With a dielectric-dependent hybrid with spin–orbit coupling, we obtain for PbHfO3/Ba0.5Sr0.5HfO3 on Ba0.5Sr0.5HfO3(001) a valence band offset ΔEv (positive if lower in the second layer) of 1.116 eV, a calculated band gap of the first layer of 3.318 eV and a calculated band gap of the second layer of 6.000 eV.
With a dielectric-dependent hybrid with spin–orbit coupling, we obtain for the junction between Sr0.5Pb0.5HfO3 and BaTiO3, (001) orientation, at the in-plane lattice constant of Sr0.5Pb0.5HfO3 a valence band offset ΔEv (positive if lower in the second layer) of 0.297 eV, a calculated band gap of the first layer of 4.271 eV and a calculated band gap of the second layer of 3.024 eV.
Calculations on the junction between Zn0.3125Cd0.6875S0.25Se0.5625Te0.1875 and GaP0.125Sb0.875, (110) orientation, at the in-plane lattice constant of In0.9375Al0.0625As with HSE06 with spin–orbit coupling yield a valence band offset ΔEv (positive if lower in the second layer) of -1.250 eV, a calculated band gap of the first layer of 1.330 eV and a calculated band gap of the second layer of 0.563 eV.
With a dielectric-dependent hybrid with spin–orbit coupling, we obtain for the junction between BaZr0.25Ti0.75O3 and YSc0.5Lu0.5O3, (001) orientation, at the in-plane lattice constant of BaZr0.25Ti0.75O3 a valence band offset ΔEv (positive if lower in the second layer) of -0.380 eV, a calculated band gap of the first layer of 3.402 eV and a calculated band gap of the second layer of 6.644 eV.
Calculations on the junction between SrZrO3 and SrSnO3, (001) orientation, at the in-plane lattice constant of SrZrO3 with a dielectric-dependent hybrid with spin–orbit coupling yield a valence band offset ΔEv (positive if lower in the second layer) of 0.069 eV, a calculated band gap of the first layer of 5.925 eV and a calculated band gap of the second layer of 4.023 eV.
Calculations on the junction between CaZr0.25Sn0.75O3 and SrTiO3, (001) orientation, at the in-plane lattice constant of SrTiO3 with a dielectric-dependent hybrid with spin–orbit coupling yield a valence band offset ΔEv (positive if lower in the second layer) of -0.982 eV, a calculated band gap of the first layer of 5.956 eV and a calculated band gap of the second layer of 3.447 eV.
Calculations on PbZr0.25Ti0.75O3/KNbO3 on GdScO3(001) with a dielectric-dependent hybrid with spin–orbit coupling yield a valence band offset ΔEv (positive if lower in the second layer) of 0.889 eV, a calculated band gap of the first layer of 2.486 eV and a calculated band gap of the second layer of 2.932 eV.
Calculations on the junction between La0.5Y0.5GaO3 and LaAlO3, (001) orientation, at the in-plane lattice constant of LaAlO3 with a dielectric-dependent hybrid with spin–orbit coupling yield a valence band offset ΔEv (positive if lower in the second layer) of -0.112 eV, a calculated band gap of the first layer of 6.286 eV and a calculated band gap of the second layer of 5.680 eV.
With a dielectric-dependent hybrid with spin–orbit coupling, we obtain for the junction between PbZr0.75Ti0.25O3 and PbSnO3, (001) orientation, at the in-plane lattice constant of PbSnO3 a valence band offset ΔEv (positive if lower in the second layer) of 0.319 eV, a calculated band gap of the first layer of 3.182 eV and a calculated band gap of the second layer of 3.003 eV.
Calculations on the junction between β-Ga2O3 and β-Al0.25In0.5Ga1.25O3, (010) orientation, at the in-plane lattice constant of β-Ga2O3 with a dielectric-dependent hybrid with spin–orbit coupling (remark: this method failed a lab check: barrier for holes) yield a valence band offset ΔEv (positive if lower in the second layer) of -0.153 eV.
With HSE06 with spin–orbit coupling, we obtain for the junction between CdTe and InSb, (110) orientation, at the in-plane lattice constant of CdTe a valence band offset ΔEv (positive if lower in the second layer) of -0.709 eV, a calculated band gap of the first layer of 1.266 eV and a calculated band gap of the second layer of 0.076 eV. In experiments on the interface of InSb with CdTe, the valence band offset is 0.87 eV (in size).
With HSE06 with spin–orbit coupling, we obtain for the junction between In0.1875Al0.6875Ga0.125N and GaN, (0001) orientation, at the in-plane lattice constant of ZnO (remark: this method failed a lab check: barrier for holes) a valence band offset ΔEv (positive if lower in the second layer) of -0.368 eV.